Relaxed structures from a DFT study of Bi on Si's site next to interstitial F in Si (Fd-3m)

They can include metastable forms and reference structures, such as a clean host or a free molecule. Learned potentials proposed many of the starting structures, and made any amorphous part.

A periodic cell (BiFSi255, charge +2), relaxed in HSE06:
257
Lattice="-10.8781 10.8781 10.8781 10.8781 -10.8781 10.8781 10.8781 10.8781 -10.8781" pbc="T T T"
Si 9.526 9.52 -9.514
Si 10.88 8.155 -8.156
Si 8.168 10.879 -8.156
Si 9.52 6.798 -6.797
Si 6.827 9.527 -6.771
Si 12.237 9.516 -6.799
Si 5.441 5.437 -5.437
Si 10.879 5.438 -5.438
Si 16.314 5.439 -5.439
Si 8.175 8.156 -5.424
Si 13.596 8.157 -5.44
Si 5.441 10.88 -5.43
Si 10.878 10.874 -5.44
Si 8.156 13.596 -5.441
Si 14.952 4.082 -4.079
Si 6.798 6.802 -4.08
Si 12.236 6.8 -4.082
Si 4.083 9.523 -4.071
Si 9.526 9.52 -4.071
Si 6.801 12.241 -4.075
Si 4.083 14.97 -4.068
Si 5.435 2.721 -2.721
Si 10.879 2.728 -2.705
Si 16.316 2.724 -2.724
Si 2.718 5.437 -2.717
Si 8.157 5.443 -2.721
Si 13.598 5.446 -2.722
Si 5.44 8.159 -2.717
Si 10.883 8.159 -2.718
Si 2.721 10.88 -2.715
Si 8.159 10.877 -2.72
Si 5.439 13.6 -2.719
Si 2.719 16.323 -2.713
Si 14.96 1.363 -1.351
Si 9.394 1.484 -1.352
Si 6.749 4.128 -1.369
Si 12.231 4.099 -1.36
Si 4.063 6.815 -1.364
Si 9.516 6.804 -1.364
Si 6.799 9.52 -1.361
Si 4.08 12.241 -1.359
Si 9.516 12.234 -1.359
Si 1.363 14.958 -1.358
Si 5.425 0.005 0.003
Si 16.377 0.043 -0.016
Si 2.715 2.718 -0.006
Si 13.583 2.734 -0.007
Si 8.069 2.808 0.033
Si 0.003 5.443 -0.005
Si 16.315 5.439 -0.003
Si 5.41 5.468 0.002
Si 10.872 5.453 0.003
Si 2.712 8.166 -0.001
Si 8.16 8.162 -0.005
Si 0.007 10.87 0.001
Si 5.434 10.875 -0.005
Si 2.722 13.6 -0.001
Si 8.14 13.579 -0.006
Si 0.005 16.316 0.002
Si 2.718 19.035 -0.001
Si 10.536 0.342 0.326
Si 1.361 1.35 1.349
Si 9.528 9.516 1.349
Si 6.765 1.374 1.37
Si 17.711 1.391 1.369
Si -1.351 4.089 1.358
Si 4.07 4.081 1.35
Si 9.503 4.113 1.37
Si 14.958 4.08 1.36
Si 1.358 6.802 1.353
Si 6.797 6.807 1.35
Si 12.243 6.803 1.358
Si 4.076 9.52 1.353
Si 1.36 12.241 1.355
Si 6.788 12.228 1.358
Si -1.357 14.957 1.357
Si 4.08 14.96 1.358
Si 1.36 17.678 1.359
Si 9.412 -1.357 1.453
Si 15.109 -1.189 1.508
Si 12.234 1.465 1.453
Si 5.434 -2.72 2.719
Si 2.714 -0.01 2.712
Si -0.002 2.703 2.699
Si 5.416 2.73 2.728
Si 16.32 2.726 2.72
Si 2.713 5.434 2.704
Si 13.598 5.444 2.719
Si 8.148 5.461 2.728
Si -0.005 8.156 2.71
Si 5.443 8.164 2.704
Si 10.887 8.164 2.712
Si 2.721 10.883 2.71
Si 8.175 10.88 2.699
Si 0.002 13.6 2.715
Si 5.437 13.6 2.715
Si -2.716 16.314 2.723
Si 2.721 16.321 2.714
Si 10.833 -2.693 2.778
Si 16.358 -2.728 2.764
Si 8.085 0.034 2.789
Si 13.571 0.044 2.778
Si 10.843 2.792 2.788
Si 1.365 4.049 4.045
Si 4.093 6.784 4.049
Si 6.828 9.513 4.045
Si 9.487 -4.089 4.109
Si 14.951 -4.074 4.092
Si 6.758 -1.367 4.116
Si 12.236 -1.359 4.112
Si 4.072 1.343 4.071
Si -1.355 1.361 4.081
Si 9.506 1.372 4.107
Si 14.967 1.39 4.109
Si -4.077 4.085 4.082
Si 6.8 4.077 4.074
Si 12.245 4.119 4.116
Si -1.363 6.8 4.071
Si 9.534 6.806 4.071
Si 1.36 9.517 4.059
Si -1.365 12.242 4.067
Si 4.077 12.24 4.071
Si 9.516 12.232 4.081
Si -4.08 14.958 4.079
Si 1.357 14.967 4.068
Si 6.793 14.955 4.082
Si 4.077 17.675 4.079
Si 10.876 -5.442 5.448
Si 2.711 2.693 5.418
Si -5.44 5.441 5.439
Si -0.01 5.39 5.384
Si 5.443 5.435 5.428
Si 2.732 8.145 5.39
Si -2.738 8.158 5.423
Si 8.185 8.167 5.418
Si -5.438 10.876 5.44
Si 0 10.877 5.414
Si 5.488 10.888 5.384
Si -2.718 13.596 5.438
Si 2.72 13.616 5.423
Si 8.139 -2.718 5.46
Si 13.599 -2.721 5.46
Si 5.415 0 5.46
Si 10.87 0.008 5.456
Si 8.148 2.73 5.457
Si 13.596 2.739 5.46
Si 10.878 5.463 5.46
Si 1.392 6.721 6.701
Si 4.156 9.486 6.701
Si 9.514 -6.802 6.803
Si 14.954 -6.799 6.798
Si 6.786 -4.084 6.81
Si 12.233 -4.084 6.807
Si 4.065 -1.365 6.81
Si 9.514 -1.364 6.806
Si 6.799 1.348 6.803
Si 1.357 1.353 6.798
Si 12.242 1.363 6.806
Si 4.097 4.031 6.758
Si -1.36 4.077 6.796
Si 9.529 4.079 6.803
Si -4.083 6.803 6.799
Si 6.847 6.78 6.758
Si 12.243 6.812 6.81
Si -1.381 9.535 6.763
Si 9.525 9.52 6.798
Si -4.079 12.24 6.798
Si 6.801 12.238 6.796
Si 1.342 12.258 6.763
Si -1.362 14.956 6.798
Si -0.057 8.027 7.992
Si 2.85 10.935 7.992
Si 2.718 5.366 8.1
Si 5.511 8.159 8.1
Si 10.879 -8.16 8.158
Si 8.155 -5.44 8.159
Si 5.432 -2.719 8.165
Si 10.876 -2.721 8.163
Si 2.712 -0.003 8.163
Si 8.159 -0.005 8.164
Si -0.006 2.711 8.153
Si 5.445 2.702 8.16
Si 10.883 2.718 8.164
Si -2.724 5.439 8.154
Si 8.175 5.433 8.16
Si -5.447 8.158 8.156
Si 10.881 8.165 8.163
Si -8.159 10.873 8.16
Si -2.729 10.877 8.173
Si 8.166 10.884 8.153
Si 1.573 9.304 8.996
Si 4.294 6.584 9.332
Si 9.522 -9.517 9.519
Si 6.798 -6.798 9.519
Si 12.235 -6.799 9.517
Si 4.076 -4.079 9.521
Si 9.515 -4.081 9.519
Si 1.36 -1.362 9.521
Si 6.797 -1.363 9.52
Si 12.237 -1.36 9.517
Si 4.081 1.349 9.518
Si 9.535 1.342 9.516
Si 6.851 4.026 9.508
Si -4.081 4.08 9.519
Si 1.367 4.055 9.517
Si -6.8 6.801 9.521
Si -1.363 6.796 9.527
Si 9.529 6.796 9.518
Si -9.517 9.517 9.521
Si -4.1 9.525 9.518
Si 6.823 9.511 9.517
Si -6.805 12.24 9.514
F 0.618 10.259 10.078
Si 8.176 -8.14 10.872
Si 2.72 -2.718 10.877
Si 8.156 -2.722 10.877
Si 0.003 -0.002 10.873
Si 5.44 -0.005 10.88
Si 2.722 2.701 10.88
Si 8.19 2.688 10.883
Si -5.439 5.441 10.876
Si -0.044 5.379 10.862
Si 5.519 5.359 10.89
Bi 2.826 8.052 10.896
Si -2.734 8.173 10.871
Si 8.176 8.156 10.88
Si 10.879 10.874 10.873
Si 6.796 -4.08 12.236
Si 4.077 -1.361 12.237
Si 9.515 -1.36 12.233
Si 1.358 1.351 12.242
Si 6.798 1.356 12.235
Si -1.392 4.045 12.247
Si 4.076 4.066 12.233
Si -4.08 6.798 12.238
Si 6.812 6.801 12.233
Si -6.804 9.513 12.236
Si 1.188 6.647 12.387
Si 8.156 -5.438 13.593
Si 5.434 -2.721 13.592
Si 2.722 -0.003 13.6
Si 8.156 -0.003 13.594
Si -0.001 2.71 13.6
Si 5.442 2.715 13.601
Si -2.727 5.436 13.598
Si 2.728 5.398 13.642
Si 6.789 -1.358 14.946
Si 4.081 -4.077 14.957
Si 1.362 -1.359 14.958
Si 4.08 1.357 14.959
Si 1.35 4.05 14.985
Si 2.72 -2.719 16.316
Si 0.003 0 16.316
Si -2.718 2.721 16.315
Si 2.722 2.703 16.332
Si 4.077 -1.358 17.674
Si 1.358 1.351 17.685

A periodic cell (BiFSi255), relaxed in HSE06:
257
Lattice="-10.8781 10.8781 10.8781 10.8781 -10.8781 10.8781 10.8781 10.8781 -10.8781" pbc="T T T"
Si 10.881 8.161 -8.162
Si 9.514 12.22 -6.795
Si 8.174 8.16 -5.454
Si 10.88 5.44 -5.442
Si 5.442 10.882 -5.443
Si 10.879 10.871 -5.432
Si 5.432 16.319 -5.432
Si 14.953 4.088 -4.074
Si 6.824 6.795 -4.105
Si 12.237 6.799 -4.08
Si 9.521 9.514 -4.077
Si 6.802 12.242 -4.082
Si 5.48 8.171 -2.761
Si 10.879 2.724 -2.714
Si 8.168 5.437 -2.725
Si 13.594 5.444 -2.716
Si 10.88 8.156 -2.717
Si 8.163 10.882 -2.723
Si 5.442 13.603 -2.723
Si 2.717 16.32 -2.717
Si 4.202 6.697 -1.483
Si 4.078 1.359 -1.358
Si 9.527 1.355 -1.356
Si 14.955 1.358 -1.36
Si 6.828 4.056 -1.369
Si 12.238 4.082 -1.357
Si 17.667 4.074 -1.365
Si 9.523 6.796 -1.361
Si 6.811 9.519 -1.36
Si 4.08 12.251 -1.36
Si 12.238 9.509 -1.35
Si 4.069 17.678 -1.35
Si 5.438 -0.001 0.001
Si 10.883 -0.003 0.003
Si 2.715 2.713 0.004
Si 8.173 2.706 0.004
Si 13.597 2.719 0
Si 18.994 2.678 -0.016
Si 5.483 5.407 -0.005
Si 10.879 5.439 0.002
Si 16.311 5.438 -0.005
Si 8.169 8.16 -0.001
Si 13.598 8.154 0.005
Si 5.48 10.92 -0.011
Si 2.72 13.609 -0.001
Si -0.001 16.319 0.002
Si 2.715 19.038 0.005
Bi 2.621 8.06 0.098
Si 4.105 4.062 1.349
Si 20.394 -1.361 1.359
Si 1.357 1.343 1.363
Si 17.652 1.336 1.359
Si 6.805 1.351 1.36
Si 12.237 1.361 1.36
Si 9.519 4.08 1.36
Si 14.956 4.078 1.359
Si 6.808 6.803 1.356
Si 12.238 6.798 1.361
Si 9.523 9.52 1.363
Si 1.363 12.248 1.356
Si 6.824 12.264 1.364
Si -1.359 14.959 1.36
Si 4.08 14.963 1.363
Si 1.359 17.678 1.361
Si 4.202 9.642 1.462
Si 1.025 6.465 1.695
Si 2.724 -0.005 2.722
Si 8.162 -0.005 2.719
Si 13.595 -0.001 2.718
Si 19.029 -0.007 2.719
Si -0.004 2.687 2.724
Si 5.45 2.707 2.722
Si 10.879 2.723 2.718
Si 16.31 2.713 2.719
Si 8.16 5.438 2.721
Si 13.599 5.443 2.716
F 0.032 5.472 2.687
Si 10.879 8.157 2.72
Si 8.168 10.884 2.722
Si -0.002 13.6 2.721
Si 5.444 13.607 2.722
Si -2.717 16.319 2.718
Si 2.717 16.319 2.72
Si 2.801 5.373 2.786
Si -0.066 8.241 2.786
Si 5.483 8.164 2.752
Si 2.725 10.923 2.752
Si 4.076 -4.078 4.077
Si 9.519 -4.079 4.078
Si 1.361 -1.361 4.081
Si 6.794 -1.363 4.071
Si 12.234 -1.358 4.075
Si 17.674 -1.364 4.077
Si 4.085 1.35 4.085
Si 9.516 1.364 4.074
Si 14.952 1.358 4.077
Si 1.383 4.02 4.139
Si 6.799 4.079 4.08
Si 12.237 4.089 4.07
Si 17.658 4.076 4.083
Si -1.419 6.822 4.138
Si 4.105 6.81 4.098
Si 9.52 6.799 4.079
Si 1.37 9.545 4.098
Si 6.828 9.528 4.103
Si -1.361 12.239 4.08
Si 4.089 12.268 4.103
Si -4.076 14.956 4.074
Si 1.36 14.959 4.079
Si -1.351 17.677 4.07
Si 2.72 -2.72 5.44
Si 8.145 -2.723 5.425
Si 13.598 -2.718 5.429
Si 5.443 -0.007 5.438
Si 10.876 0.006 5.43
Si -2.717 2.723 5.436
Si 8.159 2.72 5.44
Si 13.598 2.735 5.424
Si 10.879 5.441 5.436
Si 2.715 8.155 5.446
Si 5.44 10.88 5.445
Si 10.879 10.873 5.436
Si -2.72 13.599 5.439
Si 5.433 16.318 5.435
Si 2.735 2.677 5.482
Si -0.004 5.435 5.473
Si 5.45 5.437 5.453
Si -2.762 8.175 5.482
Si 8.173 8.155 5.453
Si -0.003 10.89 5.452
Si 2.715 13.612 5.453
Si 9.517 -6.799 6.798
Si 6.789 -4.079 6.792
Si 12.241 -4.075 6.789
Si 4.079 -1.361 6.801
Si 14.958 -1.359 6.786
Si 9.494 -1.35 6.769
Si 1.361 1.336 6.823
Si 6.795 1.361 6.798
Si 12.233 1.386 6.773
Si -1.364 4.076 6.817
Si 4.085 4.074 6.809
Si 9.516 4.086 6.795
Si 14.952 4.083 6.801
Si -4.104 6.8 6.823
Si 1.357 6.796 6.816
Si 6.805 6.799 6.808
Si 12.237 6.799 6.798
Si -6.801 9.519 6.801
Si -1.366 9.524 6.809
Si 4.078 9.517 6.8
Si 9.527 9.515 6.804
Si -4.079 12.235 6.798
Si 1.359 12.245 6.808
Si 6.799 12.239 6.802
Si -1.354 14.956 6.795
Si 13.603 -5.471 8.115
Si 8.145 -5.441 8.147
Si 10.845 -2.714 8.115
Si 13.609 0.042 8.117
Si 5.438 -2.72 8.159
Si 2.72 -0.015 8.174
Si 8.152 0.002 8.157
Si 0.001 2.713 8.166
Si 5.443 2.721 8.166
Si 10.876 2.729 8.153
Si -2.727 5.44 8.166
Si 2.724 5.437 8.164
Si 8.162 5.44 8.165
Si -5.455 8.16 8.174
Si -0.002 8.164 8.164
Si 5.438 8.158 8.16
Si 10.883 8.156 8.162
Si -8.16 10.877 8.159
Si -2.719 10.883 8.166
Si 2.718 10.878 8.16
Si 8.159 10.871 8.154
Si -5.438 13.592 8.157
Si 5.431 13.599 8.154
Si 12.135 -1.237 9.396
Si 12.248 -6.816 9.493
Si 4.076 -4.078 9.518
Si 9.5 -4.068 9.493
Si 6.798 -1.361 9.52
Si -1.357 1.358 9.524
Si 4.079 1.358 9.521
Si 9.494 1.39 9.509
Si -4.082 4.082 9.524
Si 1.361 4.078 9.52
Si 6.794 4.088 9.522
Si 12.234 4.085 9.517
Si -1.362 6.8 9.52
Si 4.079 6.8 9.521
Si 9.52 6.8 9.521
Si -9.518 9.516 9.519
Si -4.081 9.519 9.52
Si 1.36 9.519 9.521
Si 6.797 9.517 9.518
Si 9.513 12.229 9.513
Si 10.812 -5.505 10.796
Si 8.151 -2.724 10.883
Si 0.002 -0.002 10.881
Si 5.438 0 10.879
Si 10.845 0.044 10.873
Si -2.704 2.735 10.878
Si 2.72 2.719 10.879
Si 8.145 2.734 10.883
Si -5.441 5.441 10.881
Si 0.003 5.443 10.876
Si 5.436 5.444 10.881
Si -2.72 8.159 10.879
Si 2.715 8.154 10.877
Si 8.158 8.158 10.878
Si 5.423 10.863 10.877
Si 10.876 10.873 10.873
Si 9.459 -6.857 12.215
Si 6.781 -4.082 12.241
Si 4.076 -1.359 12.238
Si 9.5 -1.333 12.227
Si 1.359 1.361 12.238
Si 6.789 1.367 12.239
Si -1.351 4.089 12.239
Si 4.076 4.082 12.237
Si -4.079 6.799 12.238
Si 1.359 6.798 12.237
Si 6.799 6.799 12.238
Si -6.799 9.516 12.237
Si -1.358 9.516 12.237
Si 4.069 9.509 12.237
Si 8.125 -5.443 13.602
Si 5.433 -2.714 13.6
Si 2.716 -0.003 13.593
Si 8.145 0.012 13.6
Si 0.002 2.723 13.597
Si 5.433 2.724 13.597
Si -2.717 5.441 13.597
Si 2.717 5.439 13.596
Si -5.442 8.156 13.593
Si -0.001 8.157 13.596
Si 5.437 8.156 13.596
Si 4.075 1.355 14.949
Si 4.078 -4.078 14.959
Si 1.36 -1.362 14.955
Si 6.789 -1.354 14.963
Si -1.354 1.364 14.959
Si -4.076 4.085 14.959
Si 1.36 4.08 14.956
Si 4.08 6.796 14.953
Si 2.719 -2.719 16.318
Si 5.431 0.005 16.316
Si -2.72 2.72 16.317
Si 2.715 2.707 16.303
Si -0.002 5.438 16.316
Si 5.444 5.437 16.308
Si 4.089 4.056 17.647
Si 1.359 1.351 17.67
Si -0.003 2.707 19.025

A periodic cell (BiFSi255, charge +2), relaxed in DD-r2SCAN (8.5% exact exchange):
257
Lattice="-10.8755 10.8755 10.8755 10.8755 -10.8755 10.8755 10.8755 10.8755 -10.8755" pbc="T T T"
Si 9.523 9.517 -9.511
Si 10.877 8.153 -8.153
Si 8.166 10.876 -8.153
Si 9.517 6.796 -6.794
Si 14.951 6.795 -6.796
Si 6.825 9.525 -6.768
Si 12.233 9.513 -6.795
Si 5.439 5.435 -5.434
Si 10.876 5.436 -5.435
Si 16.31 5.438 -5.436
Si 8.172 8.154 -5.421
Si 13.593 8.155 -5.438
Si 5.44 10.877 -5.427
Si 10.875 10.872 -5.437
Si 8.154 13.592 -5.438
Si 9.513 4.076 -4.077
Si 14.948 4.081 -4.077
Si 6.796 6.8 -4.078
Si 12.233 6.798 -4.079
Si 4.082 9.52 -4.069
Si 9.523 9.517 -4.069
Si 6.799 12.238 -4.072
Si 4.081 14.966 -4.065
Si 5.432 2.72 -2.719
Si 10.875 2.726 -2.7
Si 16.312 2.722 -2.722
Si 2.717 5.436 -2.715
Si 8.154 5.442 -2.719
Si 13.594 5.444 -2.72
Si 5.438 8.157 -2.715
Si 10.88 8.157 -2.716
Si 2.719 10.877 -2.713
Si 8.157 10.874 -2.718
Si 5.437 13.597 -2.717
Si 2.718 16.319 -2.711
Si 4.072 1.361 -1.363
Si 14.956 1.361 -1.35
Si 6.745 4.13 -1.368
Si 12.228 4.097 -1.358
Si 4.06 6.814 -1.362
Si 9.514 6.802 -1.363
Si 14.95 6.798 -1.355
Si 6.797 9.518 -1.359
Si 4.079 12.238 -1.358
Si 9.514 12.23 -1.357
Si 1.362 14.955 -1.356
Si 9.386 1.488 -1.344
Si 5.424 0.005 0.005
Si 16.372 0.043 -0.014
Si 2.714 2.716 -0.004
Si 13.579 2.731 -0.006
Si 8.062 2.812 0.036
Si 0.002 5.442 -0.003
Si 16.31 5.437 -0.001
Si 5.407 5.468 0.003
Si 10.869 5.451 0.005
Si 2.709 8.165 0
Si 8.158 8.16 -0.004
Si 0.006 10.869 0.002
Si 5.432 10.872 -0.003
Si 2.72 13.596 0
Si 8.137 13.576 -0.004
Si 0.004 16.312 0.003
Si 2.717 19.03 0.001
Si 10.536 0.339 0.321
Si 1.36 1.349 1.35
Si 9.525 9.514 1.349
Si 9.417 -1.359 1.449
Si 6.762 1.374 1.371
Si 17.707 1.391 1.37
Si 12.233 1.458 1.45
Si -1.351 4.088 1.36
Si 4.069 4.08 1.351
Si 9.5 4.112 1.371
Si 14.954 4.078 1.361
Si 1.357 6.8 1.354
Si 6.795 6.806 1.351
Si 12.239 6.801 1.359
Si 4.074 9.518 1.354
Si 1.359 12.238 1.356
Si 6.786 12.225 1.359
Si -1.357 14.954 1.358
Si 4.078 14.956 1.359
Si 1.359 17.674 1.36
Si 15.107 -1.187 1.512
Si 5.433 -2.72 2.719
Si 2.713 -0.01 2.713
Si -0.003 2.702 2.7
Si 5.414 2.728 2.729
Si 16.315 2.726 2.721
Si 2.712 5.432 2.705
Si 13.594 5.442 2.719
Si 8.146 5.46 2.729
Si -0.006 8.154 2.711
Si 5.442 8.162 2.705
Si 10.884 8.161 2.713
Si 2.72 10.88 2.711
Si 8.173 10.877 2.699
Si 0.001 13.596 2.716
Si 5.435 13.596 2.715
Si -2.716 16.31 2.724
Si 2.719 16.317 2.715
Si 10.83 -2.696 2.78
Si 16.353 -2.727 2.765
Si 8.087 0.033 2.784
Si 13.569 0.044 2.78
Si 10.841 2.788 2.785
Si 1.364 4.048 4.045
Si 4.092 6.782 4.049
Si 6.827 9.511 4.045
Si 9.483 -4.089 4.111
Si 14.947 -4.073 4.093
Si 6.759 -1.367 4.113
Si 12.234 -1.359 4.112
Si 4.07 1.343 4.072
Si -1.355 1.361 4.082
Si 9.503 1.371 4.106
Si 14.963 1.391 4.111
Si -4.076 4.084 4.082
Si 6.798 4.076 4.075
Si 12.241 4.116 4.114
Si -1.363 6.799 4.072
Si 9.531 6.805 4.072
Si 1.359 9.515 4.059
Si -1.365 12.239 4.068
Si 4.075 12.237 4.072
Si 9.514 12.229 4.082
Si -4.079 14.954 4.08
Si 1.356 14.963 4.069
Si 6.79 14.951 4.082
Si 10.872 -5.441 5.449
Si 2.71 2.693 5.419
Si -5.439 5.44 5.439
Si -0.01 5.388 5.384
Si 5.441 5.433 5.428
Si 2.732 8.143 5.389
Si -2.738 8.156 5.424
Si 8.182 8.165 5.419
Si -5.437 10.874 5.44
Si 0 10.874 5.415
Si 5.487 10.885 5.384
Si -2.718 13.592 5.439
Si 2.718 13.612 5.424
Si 8.136 -2.717 5.46
Si 13.595 -2.721 5.46
Si 5.415 0 5.458
Si 10.867 0.007 5.455
Si 8.146 2.728 5.456
Si 13.592 2.738 5.46
Si 10.874 5.46 5.458
Si 1.392 6.718 6.699
Si 4.157 9.483 6.698
Si 9.512 -6.801 6.803
Si 14.949 -6.797 6.798
Si 6.784 -4.083 6.81
Si 12.229 -4.083 6.807
Si 4.065 -1.365 6.809
Si 9.512 -1.364 6.806
Si 6.797 1.348 6.802
Si 1.357 1.352 6.798
Si 12.238 1.363 6.806
Si 4.096 4.03 6.759
Si -1.36 4.075 6.796
Si 9.526 4.077 6.802
Si -4.082 6.802 6.799
Si 6.844 6.779 6.759
Si 12.239 6.809 6.809
Si -1.38 9.533 6.765
Si 9.522 9.518 6.798
Si -4.077 12.236 6.798
Si 6.799 12.234 6.796
Si 1.342 12.254 6.765
Si -0.056 8.024 7.991
Si 2.851 10.93 7.99
Si 2.717 5.366 8.101
Si 5.508 8.157 8.101
Si 10.876 -8.158 8.157
Si 8.153 -5.438 8.158
Si 5.431 -2.719 8.164
Si 10.873 -2.721 8.162
Si 2.712 -0.003 8.162
Si 8.157 -0.005 8.163
Si -0.006 2.711 8.152
Si 5.443 2.702 8.159
Si 10.88 2.718 8.163
Si -2.724 5.438 8.153
Si 8.173 5.431 8.159
Si -5.446 8.156 8.156
Si 10.877 8.162 8.162
Si -8.158 10.869 8.16
Si -2.727 10.875 8.175
Si 8.164 10.881 8.152
Si 1.565 9.31 8.99
Si 4.285 6.59 9.335
Si 9.519 -9.515 9.518
Si 6.795 -6.797 9.518
Si 12.232 -6.798 9.516
Si 9.512 -4.08 9.518
Si 1.36 -1.362 9.519
Si 6.795 -1.363 9.519
Si 12.233 -1.359 9.516
Si 4.08 1.349 9.517
Si 9.531 1.343 9.515
Si 6.846 4.028 9.507
Si -4.08 4.079 9.518
Si 1.366 4.054 9.516
Si -6.799 6.799 9.521
Si -1.362 6.793 9.526
Si 9.525 6.794 9.517
Si -9.515 9.514 9.519
Si -4.098 9.522 9.518
Si 6.82 9.509 9.516
F 0.597 10.285 10.031
Si 8.174 -8.138 10.871
Si 2.719 -2.718 10.876
Si 8.153 -2.722 10.876
Si 0.004 -0.002 10.872
Si 5.438 -0.005 10.878
Si 2.721 2.701 10.879
Si 8.185 2.689 10.882
Si -5.438 5.44 10.874
Si -0.045 5.377 10.862
Si 5.513 5.361 10.888
Bi 2.811 8.063 10.898
Si -2.733 8.17 10.869
Si 8.173 8.154 10.879
Si 10.876 10.871 10.872
Si 6.793 -4.079 12.234
Si 4.076 -1.36 12.235
Si 9.512 -1.36 12.232
Si 1.357 1.351 12.24
Si 6.796 1.356 12.234
Si -1.392 4.043 12.245
Si 4.075 4.065 12.232
Si -4.079 6.796 12.236
Si 6.81 6.8 12.232
Si -6.803 9.511 12.235
Si 1.186 6.643 12.388
Si 8.153 -5.437 13.591
Si 5.433 -2.721 13.59
Si 2.722 -0.003 13.598
Si 8.153 -0.003 13.592
Si -0.002 2.708 13.598
Si 5.44 2.715 13.599
Si -2.727 5.434 13.597
Si 2.726 5.396 13.64
Si 6.787 -1.357 14.944
Si 4.08 -4.077 14.954
Si 1.361 -1.359 14.955
Si 4.079 1.357 14.957
Si 1.349 4.049 14.983
Si 2.719 -2.718 16.313
Si 0.003 -0.001 16.314
Si -2.718 2.721 16.313
Si 2.721 2.702 16.33
Si 4.076 -1.359 17.671
Si 1.357 1.351 17.682
